Simulation summary

CaRhIn4 in Pmma, (101) surface / r²SCAN / workfunction: 3.87 eV
CaLa2Sb2 in P4/mbm, (310) surface plane / r2SCAN+rVV10 / workfunction: 3.35 eV
ZrFe3Ge2 in P21/m, (100) surface / r²SCAN / workfunction: 4.14 eV
YPtGa5 in P4/mmm, (102) surface plane / r²SCAN / workfunction: 4.13 eV
Sc2SiS in I4_1/amd, (001) surface plane / r²SCAN / workfunction: 4.17 eV
MnOs in Pmma, (100) surface plane / r²SCAN / workfunction: 4.71 eV
ScPtGe in Pnma, (100) surface / r²SCAN / workfunction: 2.92 eV
AuCu3-type ScIn3 in Pm-3m, (211) surface / r²SCAN / workfunction: 3.96 eV